Simulation summary

Task: estimate the DFT-r2SCAN result for Co3Te4 [Fd-3m] (remark: doubtful).
Answer: mean density of states in a window of roughly ±0.4 eV centred on E_F 0.598 states/eV per atom and spin polarisation near the Fermi level -34.04 %

Task: estimate the DFT-PBE result for ZrHfN2 [P4/mmm].
Answer: bulk modulus B_0 262 GPa

Task: estimate the DFT-HSE06 result for Cs4Au6S5 [P31m].
Answer: calculated bandgap 3.20 eV

Q: What does DFT-r2SCAN give for Ga2PAs [Pmn2_1]?
A: The mean atomic volume is 21.5 Å3/atom.

Task: estimate the DFT-PBE result for CaZnCd2F8 [Immm].
Answer: electron band mass 0.49 m_0

Task: estimate the DFT-HSE06 result for VTaO5 [Pmm2] ([010], [001] shear strain component = +4.5%).
Answer: calculated bandgap 2.23 eV

Q: What does DFT-PBE give for Fe3Co3Ga2 [R-3m] (remark: not the ground state; doubtful)?
A: The mean atomic volume is 12.0 Å3/atom.

Task: estimate the rVV10 result for AlBNSb [P3m1].
Answer: mean density of states in a window of roughly ±0.2 eV centred on E_F 0.180 states/eV per atom